Simulation summary

With r²SCAN-D4//ωB97X-D3(BJ), we obtain for the gas-phase ion-pair formation e⁻ + SnOCl → SnO⁺ + Cl⁻ + e⁻ (remark: not checked against measurements) a 0 K thermochemical threshold energy of 8.11 eV.
With B2GP-PLYP-D3(BJ)//ωB97X-D3(BJ), we obtain for the gas-phase EI fragmentation pathway S(O)H₂ + e⁻ → H₂S + O⁺ + 2e⁻ (remark: not checked against measurements) a 0 K thermochemical threshold energy of 16.32 eV.
Calculations on the gas-phase dissociative electron attachment e⁻ + SF6 → SF5⁻ + F with r²SCAN-D4//ωB97X-D3(BJ) (remark: not checked against measurements) yield a 0 K thermochemical threshold energy of 0.30 eV.
Calculations on dissociative electron attachment to gas-phase GeOBr yielding O⁻ and GeBr with B2GP-PLYP-D3(BJ)//ωB97X-D3(BJ) (remark: not checked against measurements) yield a 0 K thermochemical threshold energy of 2.55 eV.
Calculations on the gas-phase dissociative ionization e⁻ + SbMe2(iPr) → SbMe2⁺ + iPr + 2 e⁻ with ωB97M-V//ωB97X-D3(BJ) (remark: not checked against measurements) yield a 0 K thermochemical threshold energy of 9.70 eV.
With CCSD(T)//ωB97X-D3(BJ), we obtain for the gas-phase dissociative ionization e⁻ + Hf(SiH3)4 → Hf(SiH3)3⁺ (rearranged) + SiH3 + 2 e⁻ (remark: not checked against measurements) a 0 K thermochemical threshold energy of 9.28 eV.
With PBE0-D3(BJ)//ωB97X-D3(BJ), we obtain for the gas-phase dissociative ionization e⁻ + BCl2(OiPr) → BCl2 + OiPr⁺ (rearranged) + 2 e⁻ (remark: not checked against measurements) a 0 K thermochemical threshold energy of 11.33 eV.
With PBE0-D3(BJ)//ωB97X-D3(BJ), we obtain for the reaction LaCl₃(C₂H₄)(g) + e⁻ → LaCl₃(g) + C₂H₄⁺(g) + 2e⁻ (remark: not checked against measurements) a 0 K thermochemical threshold energy of 10.88 eV.
With r²SCAN-D4//ωB97X-D3(BJ), we obtain for the gas-phase dissociative electron attachment e⁻ + Sn(NMe2) → Sn⁻ + NMe2 (remark: not checked against measurements) a 0 K thermochemical threshold energy of 1.08 eV.
With r²SCAN-D4//ωB97X-D3(BJ), we obtain for the gas-phase dissociative ionization e⁻ + TaCl5(thf) → TaCl4(thf)⁺ + Cl + 2 e⁻ (thf: tetrahydrofuran) (remark: not checked against measurements) a 0 K thermochemical threshold energy of 10.12 eV.
With ωB97M-V//ωB97X-D3(BJ), we obtain for the gas-phase dissociative electron attachment e⁻ + i-C3F7I → CF3CFICF2⁻ (as loosely held pieces) + F (parent molecule: heptafluoro-2-iodopropane) (remark: not checked against measurements) a 0 K thermochemical threshold energy of 1.60 eV.
With B2GP-PLYP-D3(BJ)//ωB97X-D3(BJ), we obtain for the gas-phase dissociative ionization e⁻ + AsOI2 → AsOI + I⁺ + 2 e⁻ (remark: not checked against measurements) a 0 K thermochemical threshold energy of 10.59 eV.
Calculations on the gas-phase dissociative ionization e⁻ + SnMe3(OAc) → SnMe2(OAc) + CH3⁺ + 2 e⁻ with PBE0-D3(BJ)//ωB97X-D3(BJ) (remark: not checked against measurements) yield a 0 K thermochemical threshold energy of 12.87 eV.
Calculations on the gas-phase reaction e + SnOCl₂ → SnOCl⁺ + Cl + 2e with rearrangement of the fragment ion with B2GP-PLYP-D3(BJ)//ωB97X-D3(BJ) (remark: not checked against measurements) yield a 0 K thermochemical threshold energy of 11.53 eV.
Calculations on the formation of the SnH₂F⁺/F⁻ ion pair in electron collisions with free SnH₂F₂ molecules with r²SCAN-D4//ωB97X-D3(BJ) (remark: not checked against measurements) yield a 0 K thermochemical threshold energy of 9.87 eV.
Calculations on the gas-phase dissociative ionization e⁻ + Hf(EtCp)(NMe2)3 → Hf(NMe2)3 + EtCp⁺ + 2 e⁻ with r²SCAN-D4//ωB97X-D3(BJ) (remark: not checked against measurements; a ground state's spin is unsure) yield a 0 K thermochemical threshold energy of 11.81 eV.
With B2GP-PLYP-D3(BJ)//ωB97X-D3(BJ), we obtain for the gas-phase dissociative electron attachment e⁻ + MoCpH(CO)3 → MoCpH(CO)2⁻ + CO (remark: not checked against measurements) a 0 K thermochemical threshold energy of 0.42 eV.
Calculations on the gas-phase dissociative ionization e⁻ + SbBr → Sb + Br⁺ + 2 e⁻ with PBE0-D3(BJ)//ωB97X-D3(BJ) (remark: not checked against measurements) yield a 0 K thermochemical threshold energy of 14.46 eV.
With PBE0-D3(BJ)//ωB97X-D3(BJ), we obtain for the gas-phase dissociative ionization e⁻ + SbH2(vinyl) → SbH2⁺ + C2H3 + 2 e⁻ (remark: not checked against measurements) a 0 K thermochemical threshold energy of 11.42 eV.
With PBE0-D3(BJ)//ωB97X-D3(BJ), we obtain for dissociative electron attachment to gas-phase GeCl(OH)₂ yielding Cl⁻ and Ge(OH)₂ (remark: not checked against measurements) a 0 K thermochemical threshold energy of -1.55 eV.
With CCSD(T)//ωB97X-D3(BJ), we obtain for the gas-phase dissociative ionization e⁻ + TeCl(OiPr) → TeCl + OiPr⁺ (rearranged) + 2 e⁻ (remark: not checked against measurements) a 0 K thermochemical threshold energy of 8.07 eV.
With r²SCAN-D4//ωB97X-D3(BJ), we obtain for the gas-phase dissociative electron attachment e⁻ + ZnHMe → ZnH + CH3⁻ (remark: not checked against measurements) a 0 K thermochemical threshold energy of 3.04 eV.
Calculations on the Co(CO)₂(N₂)⁺ + NO⁻ channel in the electron-impact ion-pair dissociation of gas-phase Co(CO)₂(NO)(N₂) with ωB97M-V//ωB97X-D3(BJ) (remark: not checked against measurements; far from the other functionals; spin-contaminated) yield a 0 K thermochemical threshold energy of 8.03 eV.
Calculations on the dissociative attachment of a free electron to SiF₃(NH₂) (gas phase, products SiF₂(NH₂)⁻ and F) with B2GP-PLYP-D3(BJ)//ωB97X-D3(BJ) (remark: not checked against measurements) yield a 0 K thermochemical threshold energy of 5.35 eV.
Calculations on dissociative electron attachment to gas-phase TaF₃(OH) yielding F⁻ and TaF₂(OH) with CCSD(T)//ωB97X-D3(BJ) (remark: not checked against measurements) yield a 0 K thermochemical threshold energy of 2.30 eV.
With B2GP-PLYP-D3(BJ)//ωB97X-D3(BJ), we obtain for the reaction NH₃(g) + e⁻ → NH₂⁺(g) + H(g) + 2e⁻ (remark: this method's mean absolute error is over its lab check's limit) a 0 K thermochemical threshold energy of 15.53 eV.
With PBE0-D3(BJ)//ωB97X-D3(BJ), we obtain for the gas-phase dissociative ionization e⁻ + Y(iPr-fmd) → Y⁺ + iPr-fmd + 2 e⁻ (iPr-fmd: N,N'-diisopropylformamidinato) (remark: not checked against measurements; a ground state's spin is unsure) a 0 K thermochemical threshold energy of 10.74 eV.
With ωB97M-V//ωB97X-D3(BJ), we obtain for the gas-phase dissociative electron attachment e⁻ + SiCl3(OSiMe3) → SiCl2(OSiMe3)⁻ + Cl (remark: not checked against measurements) a 0 K thermochemical threshold energy of 2.24 eV.
With ωB97M-V//ωB97X-D3(BJ), we obtain for the polar dissociation of gaseous Ti(SiH₃)₄ under electron impact (positive ion: rearranged Ti(SiH₃)₃⁺, negative ion: SiH₃⁻) (remark: not checked against measurements; unsure, as CCSD(T) disagrees) a 0 K thermochemical threshold energy of 5.65 eV.
Calculations on the reaction ScI₂(g) + e⁻ → ScI⁺(g) + I(g) + 2e⁻ with B2GP-PLYP-D3(BJ)//ωB97X-D3(BJ) (remark: not checked against measurements) yield a 0 K thermochemical threshold energy of 10.13 eV.
Calculations on the gas-phase dissociative ionization e⁻ + ZnEt(OMe) → ZnEt⁺ + OCH3 + 2 e⁻ with B2GP-PLYP-D3(BJ)//ωB97X-D3(BJ) (remark: not checked against measurements) yield a 0 K thermochemical threshold energy of 10.60 eV.
With r²SCAN-D4//ωB97X-D3(BJ), we obtain for the gas-phase dissociative ionization e⁻ + Al(SiMe3)Cl2 → AlCl2 + SiMe3⁺ + 2 e⁻ (remark: not checked against measurements) a 0 K thermochemical threshold energy of 9.14 eV.